crystal	symmetry	case	method	remark	result
CaZrP	P4/nmm	(100) surface, 14.4 Å film	r²SCAN	-	computed band gap 0.00 eV
Ta12Sn3Au	Fm-3, no. 202	-	SG4	-	formation energy from the elements -0.09 eV per atom
BaPt4In	F-43m, no. 216	neutral In vacancy defect, 24 atoms per supercell, pure elements as reference	r2SCAN+SOC	-	E_f 0.72 eV
Pd5Pt7Al4	Amm2, no. 38	-	PBEsol	-	DOS near E_F (about ±0.4 eV) 0.575 states/eV per atom; energy of mixing ΔE_mix (reference states: Pt3Al and Pd3Al, both in space group P4/mbm) -7.492 meV/atom
La2YIn3S6	C2/m, no. 12	-	HSE06	-	atomic volume 27.9 A^3/atom
Al5N4As	Cm, no. 8	-	PBEsol	-	DOS near E_F (about ±0.4 eV) 0.086 states/eV per atom
(11-20)-oriented aluminum diboride surface	P6/mmm, no. 191	t_film = 9.0 Å	HSE06	-	vacuum work function 4.90 eV
stannite Ag2ZnSnTe4	-	Cu atom occupying a Zn lattice site, 1 of 4 replaced	PBEsol	-	energy of substitution 0.64 eV
β-Ti3Au	Pm-3n, no. 223	Ni atom occupying an Au lattice site, 12.5% Ni substitution	r2SCAN+SOC	-	DOS near E_F (about ±0.4 eV) 1.041 states/eV per atom
Mn2Fe3Ni3	P4mm, no. 99	-	HSE06	-	magnetic moment per atom 2.41 μ_B/atom
cobalt(III) chloride	R-3, no. 148	two-dimensional structure, 3-layer stack	LDA	-	directionally averaged hole effective mass (harmonic mean) 2.653 m0
Ca2LaSe3	P-3m1, no. 164	neutral La antisite on the Ca site, 24 atoms per supercell, pure elements as reference	PBEsol	-	E_f 0.04 eV
Rb2NaAs	P6_3/mmc, no. 194	Sn atom occupying an As lattice site, 1 of 8 replaced	r²SCAN	-	cell spin magnetic moment 1.001 Bohr magnetons; maximum local spin moment 0.381 Bohr magnetons
CsInBr3	P-1, no. 2	-	HSE06	-	atomic volume 45.6 A^3/atom
Hf2ZrTiN4	P4/mmm, no. 123	C atom occupying a N lattice site (next to 4 Hf and 2 Zr), 1 of 16 replaced	r²SCAN	-	DOS near E_F (about ±0.4 eV) 0.375 states/eV per atom
FrZnI3	Cmc2_1, no. 36	-	mBEEF	-	directionally averaged hole effective mass (harmonic mean) 0.907 m0
Co4NiAl5	P4/mmm	(110) surface, 4.0 Å film	PBEsol	-	DOS near E_F (about ±0.2 eV) 1.357 states/eV per atom
NaLi2Sc6Nb3N12	Fmm2, no. 42	-	sX-LDA	-	computed band gap 1.46 eV
Ti4MnRh3	P4/mmm, no. 123	Ru atom occupying a Rh lattice site (next to 1 Mn, 5 Rh and 8 Ti), 1 of 12 replaced	HSE06	doubtful: the cells may differ in a second way, such as a distortion that only some of them made, so their differences needn't come from the stated change	DOS near E_F (about ±0.4 eV) 0.598 states/eV per atom
In4Ga2P3As3	Pm, no. 6	-	r2SCAN+rVV10	-	computed largest gap near E_F 0.480 eV; computed E_LUMO − E_HOMO 0.480 eV
Hf7TiZn2Ge2C4	Aem2, no. 39	far configuration	PET-MAD-S 1.6 (machine-learned potential)	-	binding energy E_b of the defect pair (negative for attraction) 0.054 eV
CdHg2ZnTe4	P-42m, no. 111	neutral Zn antisite on the Hg site, 32 atoms per supercell, pure elements as reference	PBEsol	-	E_f -0.45 eV
Re3SnS4Te4	R3m, no. 160	Se atom occupying a S lattice site (next to 3 Re), 1 of 16 replaced	r2SCAN+D3(BJ)	doubtful: it includes the strain energy of another functional's geometry	energy of substitution 0.44 eV
Ti4C3Bi	P6_3/mmc, no. 194	-	HSE06	-	DOS near E_F (about ±0.4 eV) 0.379 states/eV per atom